[r2SCAN] InGaZnO₄ (amorphous), O atom (bonded to 3 Ga; 2.73 Å from the defect) at an O vacancy (charge 0; the missing O was bonded to 1 In, 2 Ga and 1 Zn; nearest metals In at 1.6 Å, Zn at 2.0 Å, Ga at 2.3 Å, Ga at 2.5 Å and Ga at 2.8 Å) (remark: not checked against measurements; a learned potential made the glass; with the core hole its sign may differ): O 1s binding energy shift in the initial-state approximation, relative to the O mean in the pristine film = 0.34 eV, O 1s binding energy shift without final-state effects, relative to the same atom in the absence of the defect = 0.41 eV